Calculated properties

[DFT (r2SCAN)] ZrIrP (P-62m): density of states within about 0.2 eV of the Fermi energy = 0.661 states/eV per atom
[r2SCAN+rVV10] Rb2Cu2TiTe4 (C222), Se substituting for Te, 1 in 16 (remark: doubtful: it includes the strain energy of another functional's geometry): ΔE_sub = -0.56 eV
[HSE12s] LiCaBi intermetallic (Pnma, No. 62), (100) surface, slab thickness = 15.4 Å: theoretical electronic band gap = 0.86 eV
[TM] LaRhPdP2 (P4/nmm): theoretical electronic band gap = 0.00 eV
[DFT (r2SCAN)] YSc2Ti3Pt3 (Amm2): Y–neighbour distance averaged over the 15 closest atoms = 3.238 Å
[HISS] nickel indium telluride NiIn2Te4 (I-4, No. 82), Fe_Ni center, sublattice concentration 1/5: density of states within about 0.4 eV of the Fermi energy = 0.001 states/eV per atom, total spin moment m_s of the cell = 12 μ_B, maximum local spin moment = 3.693 μ_B
[hybrid DFT (HSE06)] MoNiAu2 intermetallic (P4mm, No. 99), (110) surface, slab thickness = 3.9 Å: theoretical electronic band gap = 0.00 eV
[DFT (r2SCAN)] PdAuSn intermetallic (I4mm, No. 107): density of states within about 0.4 eV of the Fermi energy = 0.350 states/eV per atom
[DFT (r2SCAN)] sodium calcium aluminum phosphide Na3Ca3AlP4 (P6_3mc, No. 186), V_Ca^{×} center, 44-atom simulation cell: mean outward relaxation of the nearest neighbours around the defect = 0.148 Å, maximum host-atom displacement Δr_max = 0.335 Å
[DFT-PBEsol] rubidium chromium tin selenide RbCrSnSe4 (Pm, No. 6), Bi_Sn center, sublattice concentration 1/4: total spin moment m_s of the cell = 11 μ_B, maximum local spin moment = 2.759 μ_B
[DFT (r2SCAN)] MgTiGa2 intermetallic (P4/mmm, No. 123), Ti_Ga^{×} center, 32-atom simulation cell: mean outward relaxation of the nearest neighbours around the defect = -0.010 Å, maximum host-atom displacement Δr_max = 0.106 Å
[BEEF-vdW] lanthanum scandium germanide La2ScGe2 (P4/mbm, No. 127), (100) surface, slab thickness = 14.9 Å: density of states within about 0.2 eV of the Fermi energy = 0.924 states/eV per atom